hybrid DFT (HSE06) run on Ba2TiS4 (space group Pnma) finished: theoretical energy band gap = 2.96 eV
r²SCAN, from the optical spectrum run on AuGa₉ (space group R32) finished: free-carrier plasma frequency ωp = 6.16 eV
PBEsol, with HSE06's band energies run on KNbTe₂ (space group P6₃/mmc), carriers: electrons finished: acoustic-mode share of the resistance to electron transport, to the nearest 5 percent = 10 %, m*_DOS (electrons, HSE06 bands) = 2.82 m_0
DFT (r2SCAN) run on RbWB3O8 (space group P1) finished: crystal density = 3.64 g/cm^3, cohesive energy = 6.31 eV/atom